Simulation summary

a-Ga-Zn-O (cation ratio Ga:Zn = 5:1), Ga atom (bonded to 5 O; 3.88 Å from the defect) at an O vacancy holding one H (charge -1; as H on metal; the missing O was bonded to 2 Ga and 1 Zn; nearest metals Ga at 1.2 Å, Ga at 1.8 Å, Zn at 2.5 Å, Ga at 3.3 Å and Ga at 3.3 Å); HSE06 on r2SCAN geometries (remark: such values missed their lab check; a learned potential made the glass; metals trap two of the electrons, and in HSE06 such forms are almost never as stable as charge +1); ⁷¹Ga quadrupole coupling constant (C_Q): 9.1 MHz
clean m-HfO$_2$(001), F atom (in F5W; bonded to W, and to 2 Hf of the surface) of reacted WF6 (split into F5OW (with O from the slab, on Hf) and F (on Hf)), coverage = 0.95/nm2; PBEsol ΔSCF on r2SCAN+rVV10 geometries (remark: its lab check passed, but had no case like this; the surface is metastable, as it has a lower form; other products may be lower); F 1s binding energy (referenced to the vacuum level of the adsorbate-free surface, calibrated to one measured line): 692.38 eV
gaseous WHCl3⁻, anion of: trichlorohydridotungsten; ωB97M-V//ωB97X-D3(BJ); ground-state spin multiplicity (2S + 1): 4
w-AlN with 18.8% Zr and 6.25% compensating vacancies on the cation sublattice, fully relaxed, single Al$_{36}$Zr$_9$N$_{48}$ SQS; HSE (remark: not checked against measurements); a: 3.224 angstrom; c-axis lattice parameter: 4.953 angstrom
ring fragment cyclo[CH(SiCl$_3$)CHCHCHCH] adsorbed on the Si-terminated CoSi$_2$(111) facet; rev-vdW-DF2; adsorption zero-point energy difference, adsorbed minus free state: 0.01 eV; net Bader charge of the adsorbate: -0.07 e; change in work function due to adsorption of one adsorbate per 1.12 nm²: -0.50 eV; maximum harmonic vibrational wavenumber of the adsorbate: 3136 1/cm
hydrolytic cleavage of the molybdenum–oxygen bond of the MoO$_3$ model compound MoO$_2$(OH)-OMoO$_2$OH by H$_3$O⁺ in aqueous acid, 3 extra explicit H2O, [etchant] = 1 M, hydrolysis pathway; r2SCAN-D4/SMD//B3LYP-D4 (remark: this method missed its lab check; rough, as its top isn't a saddle; probably too high, as the hydronium must stay beside the bond; the metal has fewer neighbors than in many solids, so may react far more easily than its film; the metal may hold too few waters; ωB97M-V's barriers on metals are below measured ones; forms with a further bridge, which can be much lower, were left out); Gibbs free energy barrier at 25 °C (largest rise from the reactants or any preceding minimum): 47.7 kJ mol⁻¹; log₁₀(k$_{TST}$/s⁻¹) per bond (25 °C, [etchant] = 1 M): 4.4
gaseous As(tBu)Cl2⁻, doublet, anion of: (tert-butyl)dichloroarsine; ωB97X-D3(BJ); central atom–ligand distance d(As–C): 2.019 angstrom; central atom–ligand distance d(As–Cl): 2.475 angstrom; C–As–Cl angle: 93 deg; angle subtended at As by two Cl atoms: 150 deg
gaseous Mo(C4H6)(CO)3, name: (butadiene)tricarbonylmolybdenum; ωB97M-V//ωB97X-D3(BJ); Mo(4d) character of the hole left by vertical ionisation: 65 %; O(2p) character of the hole left by vertical ionisation: 16 %; C(2p) character of the hole left by vertical ionisation: 15 %; r.m.s. radius of the orbital that loses an electron on vertical ionisation: 1.8 angstrom